First-principles data

a-InGaZnO$_4$ model prepared by cooling at 3 K/ps, O atom (bonded to 2 Ga and 1 Zn at 1.83 to 1.90 Å), defect-free, melt-quenched sample 5
functional: r2SCAN with semicore states
remark: such values missed their lab check; a learned potential made the glass
¹⁷O quadrupolar coupling constant C_Q: 4.95 MHz